Simulation summary

Ba2MgF6 (barium magnesium fluoride) (space group P-3m1, no. 164) / DFT (r2SCAN) / modulus of rigidity 39.4 GPa / Young's modulus 101 GPa / lateral contraction ratio ν 0.29 / theoretical density 5.34 g cm⁻³ / bulk modulus 79.4 GPa / universal anisotropic index 0.15